{"compound": "Mg2CuSn", "space_group": "F-43m, No. 216", "method": "r2SCAN+rVV10", "ρ_calc [g cm⁻³]": 5.07, "decomposition energy (negative if stable) [meV atom⁻¹]": 295, "cohesive energy [eV atom⁻¹]": 2.72, "density of states at the Fermi energy [per eV per atom]": 0.39}
{"compound": "CoZnPF", "space_group": "P21/c", "method": "r2SCAN+rVV10", "V/N [Å3/atom]": 11.9}